At the PBEsol+SOC level, LuCo in Pm-3m, #221 (remark: doubtful: it includes the strain energy of another functional's geometry) shows an energy relative to the Cmcm structure of 34.42 meV/atom.

At the SevenNet-l3i5 (machine-learned potential) level, YC in Fm-3m, #225 shows an energy relative to the Cmcm structure of 23.94 meV/atom.